{"compound": "SnGe2Te3", "space_group": "P3m1", "method": "DFT-PBEsol", "compression modulus [GPa]": 42}